First-principles data

At the r2SCAN+U level, Mn2 O9 Sr3 W1 in #164 shows an elastic constant C11 of 278 GPa, an elastic constant C12 of 99.9 GPa, an elastic constant C13 of 95.8 GPa, an elastic constant C33 of 290 GPa, an elastic constant C44 of 83.4 GPa and an elastic constant C14 of 7.6 GPa.
According to DFT-r2SCAN, CrMnFeAl in R3m has a total magnetic moment per atom of 0.00 Bohr magnetons per atom.
At the DFT-r2SCAN level, Ga1 Ge3 Zr4 in #6 shows a volume-specific absorption cross-section σ_abs/V of a small sphere in H₂O (400–700 nm) of 13 μm²/μm³ and a volume-specific absorption cross-section σ_abs/V of a small sphere in H₂O (700–1350 nm) of 5.3 μm²/μm³.
At the r2SCAN+rVV10 level, Cs2 Li2 Te4 Zr1 in #21 shows a computed direct band gap of 2.04 eV and a computed Eg^SOC of 1.94 eV.
According to DFT-r2SCAN, Sc3S4 in C2/m has a B0 of 70 GPa.
At the r2SCAN+U level, Al1 H2 K1 Ni3 O12 Si3 in #1 shows a Curie point Tc of 14 K, a TMF of 41 K, a Curie–Weiss temperature of 41 K and a magnon energy bandwidth of 17 meV.
At the DFT-r2SCAN level, N3 Zr4 in #12 shows a per-atom electron population of the occupied Zr(4d) states of 2.6, a band center ε_4d − EF of occupied Zr states of -3.23 eV, a per-atom electron population of the occupied N(2p) states of 4.1 and a band center ε_2p − EF of occupied N states of -5.27 eV.
According to r2SCAN+rVV10, C11H15ClN2O2 in #11 has a V/N of 8.8 Å^3/atom.
At the r2SCAN+rVV10 level, diholmium tritelluride in #70 shows a ratio of bulk modulus to shear modulus of 1.50, a longitudinal wave speed cL of 3.17 km s⁻¹, a shear wave velocity of 1.88 km s⁻¹, a Debye sound velocity vD of 2.09 km s⁻¹, a T_Debye of 192 K and a minimum lattice thermal conductivity κ_min of 0.37 W m⁻¹ K⁻¹.
According to DFT-HSE06, Hg4 Mn1 Te5 in #82 has a computed bandgap of 0.69 eV.
At the DFT-r2SCAN level, Al3 Lu1 O8 Pb2 in #224 shows a bulk modulus of elasticity of 110 GPa.
At the DFT-r2SCAN level, Rh5 Y6 Zn1 in #71 shows a B0 of 106 GPa.
At the DFT-r2SCAN level, Hg1 O4 Rb6 in #186 shows a heat of formation of -1.05 eV per atom.
At the DFT-r2SCAN level, Ni4GeB in C2/c shows a mean atoms-in-molecules (AIM) charge on Ni of 0.01 e, a mean atoms-in-molecules (AIM) charge on Ge of 0.12 e and a mean atoms-in-molecules (AIM) charge on B of -0.18 e.
According to r2SCAN+rVV10, silicon diarsenide in #62 has an electron effective mass of 0.31 m_0.
At the r2SCAN+rVV10 level, CuSe6Br2 in P-1 shows a shortest Se–Se bond length of 2.34 Å, a Cu–Se nearest-neighbor distance of 2.43 Å and a Cu–Br nearest-neighbor distance of 2.44 Å.
At the DFT-r2SCAN level, In4 Ni2 Sc3 in #174 shows a maximum ρλ over the transport axes of 203 ×10⁻¹⁶ Ω m².
According to r2SCAN+rVV10, Rh1 Se1 Te2 Y4 in #10 has an elastic constant C11 of 107 GPa, an elastic constant C12 of 43.0 GPa, an elastic constant C13 of 47.0 GPa, an elastic constant C22 of 117 GPa, an elastic constant C23 of 50.1 GPa and an elastic constant C33 of 104 GPa.
According to DFT-r2SCAN, Mg1 Ni4 Ti3 in #166 has a heat of formation of -0.33 eV per atom.
At the DFT-r2SCAN level, KLaF4 in Pnma shows a m*h,b of 14 m_0, a hole mass parallel to the c-axis of 19 m_0 and an a-axis hole mass mh,a of 23 m_0.
At the DFT-r2SCAN level, Al1 Ga1 O3 in #155 shows a per-atom electron population of the occupied O(2p) states of 5.0 and a mean energy of the filled oxygen 2p states measured from the valence band edge of -2.39 eV.
According to DFT-r2SCAN, Ge2 Mg1 Pr2 in #127 has a D(EF) of 0.35 per eV per atom.
At the DFT-r2SCAN level, Au3 In1 Mg1 in #8 shows a Mg–Au nearest-neighbor distance of 2.77 Å and an Au–In nearest-neighbor distance of 2.84 Å.
At the DFT-r2SCAN level, Ca4Pt3Ag in R-3m shows a mean atoms-in-molecules (AIM) charge on Ca of 1.36 e, a mean atoms-in-molecules (AIM) charge on Pt of -1.57 e and a mean atoms-in-molecules (AIM) charge on Ag of -0.75 e.